DFT results

Calculations on C11H15CuCl2N2O2 [P1] (at 1 GPa) with HSE06+D3(BJ) yield a calculated smallest direct gap of 1.527 eV and a hole mass (harmonic mean over directions) of 3.427 m_e.

Calculations on MgCdCoAs2O8 [P1] (+1.6% biaxial strain in the (001) plane) with r2SCAN yield a calculated band gap of 1.47 eV.

With AM05, we obtain for RuCrSb2 [Pmc21] (spins up-up-down-down) a density of states within about 0.4 eV of the Fermi level of 0.728 states/eV per atom and a largest spin moment on one atom of 2.472 μB.

Calculations on LiVSe2 [R3m] with r2SCAN yield a volume of 17.0 Å³ per atom.

With r2SCAN+D3(BJ)-ATM, we obtain for Y5CSe4 [I4/m] a volume of 22.3 Å³ per atom.

Calculations on Fe3B [I-42m] (-3.6% biaxial strain in the (100) plane, other dimensions held) with HSE06 yield a density of states within about 0.4 eV of the Fermi level of 0.304 states/eV per atom, a spin polarisation near the Fermi level of -33.66 % and a largest spin moment on one atom of 2.961 μB.

Calculations on Zr2TiPt4Si4 [Immm] (+2.4% uniaxial strain along [010], other dimensions held) with HSE06 yield a calculated band gap of 0.00 eV.

Calculations on CrSiTe3 [R-3] with r2SCAN+rVV10 yield a formation energy of -0.32 eV per atom.